Simulation summary

Q: What does BLYP give for a slab model of the (110) surface of B$_{4}$CO$_{4}$ (thickness t ≈ 12 Å (ordered-cell indices))?
A: The electron affinity is 2.61 eV.

Task: estimate the TASK result for the (001) surface of IrBiTe (P213) (9.8 Å film).
Answer: electron affinity 4.29 eV

Task: estimate the r2SCAN result for a slab model of the (010) surface of Fe$_{2}$PVO$_{7}$ (~8 Å slab cut parallel to the {11-20} planes of the hexagonal parent structure).
Answer: electron affinity 4.72 eV

Task: estimate the PBEsol result for the (11-20) surface of Al4N2PAs (P3m1) (7.0 Å film).
Answer: electron affinity 3.72 eV

Q: What does PBEsol give for hexagonal TlYSSe (11-20) (P6$_{3}$mc) (t$_{film}$ = 4.0 Å)?
A: The electron affinity is 2.89 eV.

Task: estimate the r²SCAN+rVV10 result for a sheet of CaOBr.
Answer: electron affinity 4.41 eV

Q: What does r2SCAN give for the (11-20) surface of CaAgF3 (R3c) (8.9 Å film)?
A: The electron affinity is 3.22 eV.

Task: estimate the PBEsol result for orthorhombic InSc$_{2}$N$_{3}$ (010) (Pmmn) (t$_{film}$ = 9.1 Å).
Answer: electron affinity 2.96 eV